crystal & case & method & remark & result \\
\hline
the aqueous cleavage of the Ge-Si bond of GeH2(SiH3)-SiH3 (a cluster model of SiGe) by OH⁻ & no further explicit waters, etchant at 1 mol/L, direct path with no adduct & LC-ωPBE-D3(BJ)/SMD//B3LYP-D4 & this method missed its lab check; with so few waters the barrier may be far off; ωB97M-V's barriers for Ge and SiGe are far above those from measured etch rates & Gibbs energy barrier at 25 °C (largest rise from the reactants or any minimum reached first) 86.6 kJ/mol; log10 of the Eyring rate per bond in s⁻¹ (25 °C, 1 mol/L of etchant) -2.4 \\
aqueous oxidation of the Si-Si bond of Si(OH)3-SiH2PH2 (a cluster model of phosphorus-doped silicon) by peracetic acid & 1 M etchant, +3 explicit H2O, multi-step oxidation & ωB97M-V/SMD//B3LYP-D4 & this method missed its lab check & Gibbs energy barrier at 25 °C (largest rise from the reactants or any minimum reached first) 75.4 kJ/mol; log10 of the Eyring rate per bond in s⁻¹ (25 °C, 1 mol/L of etchant) -0.4; log10 of the second-order Eyring rate constant per bond in L mol⁻¹ s⁻¹ (25 °C, dilute limit) -0.4 \\
cleavage of the Ge–O bond by aqueous F⁻ in the Ge(SiH$_{3}$)$_{3}$-OH cluster model of SiGe & associative attack at 1 molar etchant, with 3 more water molecules included explicitly & ωB97M-V/C-PCM//B3LYP-D4 & this method missed its lab check; rough, as its top isn't a saddle & Gibbs energy barrier at 25 °C (largest rise from the reactants or any minimum reached first) 75.6 kJ/mol; log10 of the Eyring rate per bond in s⁻¹ (25 °C, 1 mol/L of etchant) -0.5 \\
aqueous reaction of the OH⁻ ion with GeF$_{3}$–OSi(OH)$_{3}$ (a molecular model of germanium silicate) to cleave the Ge–O linkage & 3 additional explicit water molecules, 1 M etchant, associative pathway, not the lowest path found & ωB97M-V/C-PCM//B3LYP-D4 & this method missed its lab check; rough, as a constrained structure stands in for a saddle & Gibbs energy barrier at 25 °C (largest rise from the reactants or any minimum reached first) 45.9 kJ/mol \\
NH$_{3}$-assisted hydrolysis of the Si–C bond in Si(OSiH$_{3}$)(OH)$_{2}$-CH$_{3}$ (a low-k organosilicate cluster model) in aqueous solution & associative attack at 1 molar etchant, with 3 more water molecules included explicitly & PBE0-D3(BJ)/SMD//B3LYP-D4 & this method missed its lab check & Gibbs energy barrier at 25 °C (largest rise from the reactants or any minimum reached first) 148.9 kJ/mol; log10 of the Eyring rate per bond in s⁻¹ (25 °C, 1 mol/L of etchant) -13.3 \\
Si–N bond scission in SiF$_{3}$-N(CH$_{3}$)$_{2}$, a molecular model of SiCN, via acidic hydrolysis with H$_{3}$O⁺ in water & associative attack at 1 molar etchant, with 3 more water molecules included explicitly & ωB97M-V/SMD//B3LYP-D4 & this method missed its lab check; ωB97M-V's Si-N barriers are far below those from measured etch rates & Gibbs energy barrier at 25 °C (largest rise from the reactants or any minimum reached first, even off the path) 60.9 kJ/mol; log10 of the Eyring rate per bond in s⁻¹ (25 °C, 1 mol/L of etchant) 2.1 \\
aqueous Si(OH)$_{3}$-OSiH$_{3}$ + H$_{3}$PO$_{4}$ reaction (Si–O cleavage, SiO$_{2}$ cluster model) & 4 additional explicit water molecules, 1 M etchant, associative pathway, not the lowest path found & LC-ωPBE-D3(BJ)/SMD//B3LYP-D4 & this method missed its lab check & Gibbs energy barrier at 25 °C (largest rise from the reactants or any minimum reached first) 76.5 kJ/mol \\
aqueous reaction Si(NHSiH$_{3}$)$_{2}$(NH$_{2}$)-NH$_{2}$ + H$_{2}$F$_{3}$⁻ (Si–N scission, SiN_x cluster model) & etchant conc. 1 M, 3 added explicit waters, 2nd alternate to the lowest path located, associative type & LC-ωPBE-D3(BJ)/SMD//B3LYP-D4 & this method missed its lab check; ωB97M-V's Si-N barriers are far below those from measured etch rates & Gibbs energy barrier at 25 °C (largest rise from the reactants or any minimum reached first) 39.7 kJ/mol \\
the aqueous cleavage of the Si-Si bond of SiH(OSiH3)2-SiH3 (a cluster model of silicon's native oxide) by water (helped by NH3) & 3 further explicit waters, etchant at 1 mol/L, an alternative to the lowest path found, associative path & ωB97M-V/SMD//B3LYP-D4 & this method missed its lab check & Gibbs energy barrier at 25 °C (largest rise from the reactants or any minimum reached first) 51.6 kJ/mol \\
oxidative attack of aqueous H$_{2}$O$_{2}$, together with NH$_{3}$, on the Si–Ge bond of the SiGe model cluster SiH$_{3}$-GeH$_{3}$ & 3 additional explicit solvent waters, etchant standard state 1 mol/L, etchant pieces together from the start, non-lowest alternative, multistep oxidation & ωB97M-V/SMD//B3LYP-D4 & this method missed its lab check; the vibrations don't confirm a saddle; ωB97M-V's barriers for Ge and SiGe are far above those from measured etch rates & Gibbs energy barrier at 25 °C (largest rise from the reactants or any minimum reached first) 96.7 kJ/mol \\
Si–H bond of SiH$_{2}$(GeH$_{3}$)–H, a SiGe cluster model, cleaved by acid hydrolysis with H$_{3}$O⁺ in water & with 3 extra water molecules treated explicitly, 1 mol L⁻¹ etchant, direct pathway involving no adduct & LC-ωPBE-D3(BJ)/SMD//B3LYP-D4 & this method missed its lab check; probably too high, as the hydronium must stay beside the bond & Gibbs energy barrier at 25 °C (largest rise from the reactants or any minimum reached first) 133.5 kJ/mol; log10 of the Eyring rate per bond in s⁻¹ (25 °C, 1 mol/L of etchant) -10.6 \\
aqueous Si-O bond scission in Si(CH$_{3}$)(OH)$_{2}$-OSi(OH)$_{3}$ (low-k OSG cluster model) by 2 HF & reactants plus 3 explicit H2O, preformed etchant complex conc. 1 M, associative mechanism & ωB97M-V/C-PCM//B3LYP-D4 & this method missed its lab check & Gibbs energy barrier at 25 °C (largest rise from the reactants or any minimum reached first) 72.1 kJ/mol; log10 of the Eyring rate per bond in s⁻¹ (25 °C, 1 mol/L of preassociated etchant) 0.2 \\
Si–Si bond breaking by HF attack on SiH(SiH$_{3}$)$_{2}$-SiH$_{3}$ in water (cluster model for Si) & 2 additional explicit water molecules, 1 M etchant, associative pathway, not the lowest path found & PBE0-D3(BJ)/SMD//B3LYP-D4 & this method missed its lab check & Gibbs energy barrier at 25 °C (largest rise from the reactants or any minimum reached first) 138.7 kJ/mol \\
the aqueous cleavage of the W-O bond of WO2(OH)-OWO2OH (a cluster model of WO3) by OH⁻ & 2 further explicit waters, etchant at 1 mol/L, hydrolysis & LC-ωPBE-D3(BJ)/SMD//B3LYP-D4 & this method missed its lab check; rough, as its top isn't a saddle; the metal has fewer neighbors than in many solids, so may react far more easily than its film; the metal may hold too few waters; ωB97M-V's barriers on metals are below measured ones; forms with a further bridge, which can be much lower, were left out & Gibbs energy barrier at 25 °C (largest rise from the reactants or any minimum reached first) 26.4 kJ/mol; log10 of the Eyring rate per bond in s⁻¹ (25 °C, 1 mol/L of etchant) 8.2 \\
aqueous reaction GeF$_{3}$-OSi(OH)$_{3}$ + H$_{3}$PO$_{4}$ (Ge–O cleavage, Ge silicate cluster model) & 3 additional explicit water molecules, 1 M etchant, associative pathway, not the lowest path found & PBE0-D3(BJ)/SMD//B3LYP-D4 & this method missed its lab check; rough, as a constrained structure stands in for a saddle & Gibbs energy barrier at 25 °C (largest rise from the reactants or any minimum reached first) 49.8 kJ/mol \\
Si–O bond scission in Si(OH)F$_{2}$-OSiH$_{3}$, a molecular model of SiO$_{2}$, via acidic hydrolysis with H$_{3}$O⁺ in water & without additional explicit water molecules, etchant 1 mol L⁻¹, associative route & PBE0-D3(BJ)/SMD//B3LYP-D4 & this method missed its lab check; with so few waters the barrier may be far off & Gibbs energy barrier at 25 °C (largest rise from the reactants or any minimum reached first) 96.4 kJ/mol; log10 of the Eyring rate per bond in s⁻¹ (25 °C, 1 mol/L of etchant) -4.1 \\